When an O atom (bonded to 3 Ga; 2.84 Å from the defect) at an O vacancy holding one H (charge -1; as H on metal; the missing O was bonded to 2 Ga and 1 Zn; nearest metals Ga at 1.9 Å, Zn at 2.5 Å, Ga at 2.9 Å, Ga at 3.1 Å and In at 3.6 Å) in InGaZnO4 in the amorphous phase is calculated with r2SCAN (remark: such values missed their lab check; a learned potential made the glass; metals trap two of the electrons, and in HSE06 such forms are almost never as stable as charge +1; includes a lasting rearrangement of the glass), the quadrupole coupling C_Q of ¹⁷O is 4.62 MHz and the field-gradient asymmetry η is 0.77.